First-principles data

Task: estimate the HSE06 hybrid DFT result for a Zn atom (bonded to 3 O at 1.95 to 2.10 Å and 2 F at 2.07 to 2.17 Å; bonded to the added F; 1.1 Å into the amorphous InGaZn4O7 from the interface) at an O vacancy with added 2 F (charge 0; 1.3 Å into the amorphous InGaZn4O7 from the interface) in a stack of a-HfO2/a-InGaZn4O7 stack (remark: one small model of the interface).
Answer: intrinsic-atomic-orbital (IAO) charge of Zn (ground state) 1.53 e

Task: estimate the HSE06 hybrid DFT result for a Zn atom (bonded to 4 O at 1.92 to 2.08 Å; 3.3 Å from the defect's centre; 1.7 Å into the amorphous InGaZnO4 from the interface) at an O vacancy with added 2 H (charge +4; 1.9 Å into the amorphous InGaZnO4 from the interface) in a stack of a-Al2O3/a-InGaZnO4 stack (remark: one small model of the interface; includes a wider rearrangement of the stack; atoms move off their sites; the passivant doesn't stay bonded at the defect).
Answer: intrinsic-atomic-orbital (IAO) charge of Zn (ground state) 1.53 e